Computed values

PBE0-D3(BJ)//ωB97X-D3(BJ) run on gas-phase dissociative electron attachment e⁻ + AlMe2(CF3) → AlMe(CF3) + CH3⁻ (remark: not checked against measurements) finished: Eth (thermochemical, 0 K) = 3.49 eV
r²SCAN-D4//ωB97X-D3(BJ) run on gas-phase dissociative electron attachment e⁻ + SeMe(SiH3) → SeMe + SiH3⁻ (remark: not checked against measurements) finished: Eth (thermochemical, 0 K) = 1.72 eV
PBE0-D3(BJ)//ωB97X-D3(BJ) run on gas-phase ion-pair formation e⁻ + Fe(CO)3(SMe2) → Fe(CO)2(SMe2)⁻ + CO⁺ + e⁻ (remark: not checked against measurements; a ground state's spin is unsure) finished: Eth (thermochemical, 0 K) = 14.78 eV
ωB97M-V//ωB97X-D3(BJ) run on H⁻ formation from gaseous SiH3SiH by electron-induced ion-pair dissociation, leaving Si(SiH3)⁺ (remark: not checked against measurements) finished: Eth (thermochemical, 0 K) = 9.96 eV
r²SCAN-D4//ωB97X-D3(BJ) run on the gas-phase dissociative electron attachment e⁻ + TaFCl3 → TaCl3⁻ + F (remark: not checked against measurements; a ground state's spin is unsure) finished: Eth (thermochemical, 0 K) = 4.68 eV
CCSD(T)//ωB97X-D3(BJ) run on gas-phase dissociative ionization e⁻ + Hf(OEt)2 → Hf(OEt)⁺ + OEt + 2 e⁻ (remark: not checked against measurements; spin-contaminated; a structure keeps a stray imaginary mode) finished: Eth (thermochemical, 0 K) = 11.33 eV
CCSD(T)//ωB97X-D3(BJ) run on CuH + Cl⁺ + 2e⁻ channel in the electron ionization of gas-phase CuHCl (remark: not checked against measurements) finished: Eth (thermochemical, 0 K) = 15.29 eV
PBE0-D3(BJ)//ωB97X-D3(BJ) run on Cl⁻ formation from gaseous CFCl3 by electron-induced ion-pair dissociation, leaving CFCl2⁺ (remark: not checked against measurements) finished: Eth (thermochemical, 0 K) = 7.80 eV
B2GP-PLYP-D3(BJ)//ωB97X-D3(BJ) run on F⁻ formation from gaseous SiF2I2 by electron-induced ion-pair dissociation, leaving SiFI2⁺ (remark: not checked against measurements) finished: Eth (thermochemical, 0 K) = 10.52 eV
PBE0-D3(BJ)//ωB97X-D3(BJ) run on gas-phase dissociative electron attachment e⁻ + 1-C4H8 → CH3CH2CHCH + H⁻, parent molecule: 1-butene (remark: not checked against measurements) finished: Eth (thermochemical, 0 K) = 3.99 eV
PBE0-D3(BJ)//ωB97X-D3(BJ) run on H⁻ formation from gaseous SiH3(NCO) by electron-induced ion-pair dissociation, leaving SiH2(NCO)⁺ (remark: not checked against measurements) finished: Eth (thermochemical, 0 K) = 10.79 eV
ωB97M-V//ωB97X-D3(BJ) run on gas-phase dissociative ionization e⁻ + SiMe2Cl2 → SiMeCl2 + CH3⁺ + 2 e⁻ (remark: not checked against measurements) finished: Eth (thermochemical, 0 K) = 13.79 eV